1. monoclinic HfTaSe3Te (Pm), neutral vacant Se site (site 5 of 6), 24-atom simulation cell: r²SCAN electronic density of states near the Fermi level (within about 0.4 eV) 0.353 states/eV per atom
2. monoclinic CoNiAl5 (Cm), (010) slab, film thickness 7.0 Å: GGA-PBEsol electronic density of states near the Fermi level (within about 0.2 eV) 0.586 states/eV per atom
3. Cu (Fm-3m), (110) surface, 14.2 Å film: GGA-PBEsol electronic density of states near the Fermi level (within about 0.2 eV) 0.304 states/eV per atom
4. monoclinic SnMoS4 (Cm), freestanding sheet, 2 ML: r²SCAN electronic density of states near the Fermi level (within about 0.2 eV) 0.304 states/eV per atom
5. tetragonal NbP (I41md), (110) slab, film thickness 4.7 Å: GGA-PBEsol surface energy σ 2.31 J/m^2
6. wurtzite ZnO (P63mc), (10-10) surface, 5.6 Å film: GGA-PBEsol surface energy σ 0.93 J/m^2
7. monoclinic PbHg2Zn3Se6 (Cm): RPBE computed E_gap 1.08 eV
8. Ni2Cu3, (001)-oriented film, approx. thickness: 12 Å, orientation: {110} (parent cubic basis): DFT-LDA computed E_gap 0.00 eV